Calculated properties

RPBE gives one Bi adatom at the triangular-microfaceted B step of the Cu(111) surface (remark: the same calculation in r2SCAN+rVV10 missed its lab check on metal adatoms) an adsorption energy at the step foot, relative to the free atom (negative = bound) of -2.966 eV.

RPBE gives a single Ni atom adsorbed at an A-type, square-microfaceted step of Mg(0001) (remark: the same calculation in r2SCAN+rVV10 missed its lab check on metal adatoms; the adatom is metastable, as it's lower once it enters or rearranges the surface) an adsorption energy at the step foot, relative to the free atom (negative = bound) of -3.624 eV.

r²SCAN+rVV10 gives a single Ti atom adsorbed at an A-type, square-microfaceted step of Os(0001) (remark: this method missed its lab check on metal adatoms) an adsorption energy at the step foot, relative to the free atom (negative = bound) of -7.061 eV.

RPBE gives one Ir adatom at the triangular-microfaceted B step of the Pd(111) surface (remark: the same calculation in r2SCAN+rVV10 missed its lab check on metal adatoms; the adatom is metastable, as it's lower once it enters or rearranges the surface; the slab's magnetism may be an artefact) an adsorption energy at the step foot, relative to the free atom (negative = bound) of -4.729 eV.

r²SCAN+rVV10 predicts that a single Sn atom adsorbed at an A-type, square-microfaceted step of Ni(111) (remark: this method missed its lab check on metal adatoms) has an adsorption energy at the step foot, relative to the free atom (negative = bound) of -5.185 eV.

r²SCAN+rVV10 predicts that a single Pd adatom at a close-packed step of Al(100) (remark: this method missed its lab check on metal adatoms) has an adsorption energy at the step foot, relative to the free atom (negative = bound) of -5.575 eV.

r²SCAN+rVV10 predicts that a single Ag adatom at a close-packed step of Nb(110) (remark: this method missed its lab check on metal adatoms; the program warned about an electronic state; the slab's magnetism may be an artefact) has an adsorption energy at the step foot, relative to the free atom (negative = bound) of -3.553 eV.

RPBE gives one Hf adatom at the triangular-microfaceted B step of the Ti(0001) surface (remark: the same calculation in r2SCAN+rVV10 missed its lab check on metal adatoms; the adatom is metastable, as it's lower once it enters or rearranges the surface) an adsorption energy at the step foot, relative to the free atom (negative = bound) of -5.627 eV.

PBEsol predicts that one Mg adatom at the triangular-microfaceted B step of the Ag(111) surface (remark: the same calculation in r2SCAN+rVV10 missed its lab check on metal adatoms) has an adsorption energy at the step foot, relative to the free atom (negative = bound) of -2.259 eV.

PBEsol gives one Ta adatom at the triangular-microfaceted B step of the Ir(111) surface (remark: the same calculation in r2SCAN+rVV10 missed its lab check on metal adatoms) an adsorption energy at the step foot, relative to the free atom (negative = bound) of -9.949 eV.

PBEsol gives a single Ru adatom at a close-packed step on vicinal Pt(100) (remark: the same calculation in r2SCAN+rVV10 missed its lab check on metal adatoms) an adsorption energy at the step foot, relative to the free atom (negative = bound) of -6.501 eV.

r²SCAN+rVV10 predicts that a single Zr atom adsorbed at an A-type, square-microfaceted step of Re(0001) (remark: this method missed its lab check on metal adatoms) has an adsorption energy at the step foot, relative to the free atom (negative = bound) of -7.439 eV.

RPBE predicts that a single Zr adatom at a close-packed step of Mo(110) (remark: the same calculation in r2SCAN+rVV10 missed its lab check on metal adatoms) has an adsorption energy at the step foot, relative to the free atom (negative = bound) of -6.419 eV.

RPBE gives a single Sb adatom at an A step (with a square microfacet) of Co(0001) (remark: not checked against measurements) an adsorption energy at the step foot, relative to the free atom (negative = bound) of -3.969 eV.

RPBE gives a single Mo adatom at an A step (with a square microfacet) of Zr(0001) (remark: the same calculation in r2SCAN+rVV10 missed its lab check on metal adatoms; the slab's magnetism may be an artefact) an adsorption energy at the step foot, relative to the free atom (negative = bound) of -5.058 eV.

PBEsol gives a single Ni atom adsorbed at an A-type, square-microfaceted step of Rh(111) (remark: the same calculation in r2SCAN+rVV10 missed its lab check on metal adatoms) an adsorption energy at the step foot, relative to the free atom (negative = bound) of -5.327 eV.